[MACE-MPA-0 (machine-learned potential)] InAlO3 (R3c): elastic constant C44 = 84.42 GPa, ν_H = 0.269, isotropic aggregate V_P = 6.955 km s⁻¹, transverse sound velocity v_t of the polycrystalline aggregate = 3.909 km s⁻¹, Debye temperature from elastic constants = 590.3 K